{"formula": "Cd3Hg2S5", "sg": "R3m", "case": "-3% uniaxial strain along [0001], other dimensions held", "xc": "PBEsol", "energy relative to the unstrained cell [meV/atom]": 6.677, "uniaxial stress, positive in tension [GPa]": -2.860}